First-principles data

R-3c AlF3(0001) on C2/c Nb2O5(100)
functional: r²SCAN+rVV10 with HSE06 band edges
valence offset (film less substrate): -2.80 eV
conduction offset (film less substrate): 3.84 eV

film of HfS2(0001) on HgCdTe2(100) [zincblende (110)]
functional: r²SCAN+rVV10
work of separation: 0.199 J/m²
shortest distance across: 3.54 Å
interface dipole: 0.178 eV

film of PtSb(10-10) on MgO(100)
functional: r²SCAN+rVV10
remark: this method failed a lab check: work of separation
work of separation: 0.376 J/m²

K on GaP(001)
functional: r2SCAN
interface energy: 0.0165 J/m²

KF(100) on Bi2GeO5(100)
functional: r²SCAN+rVV10 with HSE06 band edges
valence offset (film less substrate): -2.40 eV
conduction offset (film less substrate): 2.47 eV

monoclinic HfO2(11-1) with a ScB2(10-11) overlayer
functional: r²SCAN+rVV10 with HSE06 band edges
remark: this method failed a lab check: a barrier's change between two metals on one substrate
electron barrier: 1.58 eV
hole barrier: 4.09 eV

Ni(001)/BaO-terminated BaZrO3(001)
functional: r²SCAN+rVV10
remark: this method failed a lab check: a work of adhesion's change between two substrates
work of separation: 1.14 J/m²
work of adhesion (at most twice the metal's surface energy): 1.14 J/m²
contact angle: 127 degrees

Cd contact on InGaAs2(001)
functional: r2SCAN
interface energy: 0.562 J/m²

WTeS on PtTe2
functional: r²SCAN+rVV10 with HSE06 band edges
electron barrier from the lower sheet into the upper: -0.351 eV

V2W2Re (I4/mmm)
functional: r2SCAN
volume: 14 Å³ per atom

MgO(100) on BaCeO3(001)
functional: r²SCAN+rVV10 with HSE06 band edges
valence offset (film less substrate): 0.0119 eV
conduction offset (film less substrate): 2.81 eV

film of ZrRu(110) on SrTiO3(110)
functional: r²SCAN+rVV10
remark: this method failed a lab check: work of separation
work of separation: 2.31 J/m²